First-principles data

| Crystal | Space group | Case | Method | Remark | Excess energy over the bulk crystal (0 K) [eV/atom] | Excess energy per nominal surface area (0 K) [J/m²] |
|---|---|---|---|---|---|---|
| CoSi2 | Fm-3m | free-standing 3.99 nm thick (111) film, 39 atomic layers, both faces Si-terminated and cut 0.77 Å above the next Co layer | RPBE on rescaled r2SCAN geometries | not checked against measurements | 0.053 | 1.33 |